Calculated properties

Compound  Symmetry  System  Method  Remark  Result
Ba2InAl3  Cm  -  PBEsol  -  calculated density 4.768 g cm⁻³; ⟨dNN⟩ 2.989 Å; unit-cell edge length a 11.45 Å; cell length b 4.973 Å; c lattice constant 7.879 Å; angle β between the conventional lattice vectors a and c 133.1 °
Ag₂TeBr₆  R3̄  -  r2SCAN+D3(BJ)  doubtful  harmonic average of the effective mass of holes over crystal directions 1.167 m_e
InAl₃S₄  P6₃mc  -  rVV10  -  electron effective mass m* 0.54 m_e
CdRhNiPb  F4̄3m  -  MACE-MPA-0 (machine-learned potential)  -  lowest optical phonon frequency at Γ (imaginary shown as negative) 93.17 cm-1
Mg₃PBrI₂  Pm  -  HISS+SOC  -  computed min. direct gap 3.486 eV
GaAlB₂N₄  Amm2  biaxial ε∥ = -0.75%, (001) plane  r2SCAN  -  atomic volume 8.2 A^3/atom
SrNiH6  R-3m  -  PBEsol  -  lowest optical phonon frequency at Γ (imaginary shown as negative) 110.9 cm-1; ε∞ (isotropic average) 5.772; direction-averaged n(0) 2.403; birefringence n∥ − n⊥ relative to the optic axis 0.135
BaPdHgIn  R3m  -  r2SCAN+SOC  -  atomic volume 28.8 A^3/atom
Y₂Sc₂AlN₅  R3m  -1% strain applied along the [11̄00] axis  PET-OMAD-S+D3(BJ) (machine-learned potential)  -  atomic volume 11.5 A^3/atom
InBN₂  I4̄2d  -  MS1  -  atomic volume 9.7 A^3/atom
Ca₂Zn₃  P3̄m1  -  PBEsol+D3(BJ)  -  computed energy gap 0.00 eV
AuGaSeS  C2  -  PBEsol  -  K0 32 GPa
InGa₃S₄Te₂  P1  -  DD-RSH-CAM  -  computed energy gap 2.81 eV
Hf₃ZrCN₃  Pm3̄m  -  r2SCAN  -  unit-cell edge length a 4.561 Å; calculated density 11.91 g cm⁻³; ⟨dNN⟩ 2.280 Å
B₆PAs₃Sb₂  P3m1  -  r2SCAN+D4  -  computed min. direct gap 1.394 eV
RbBaBO₃  C2/m  -  HSE06  -  electron effective mass m* 0.56 m_e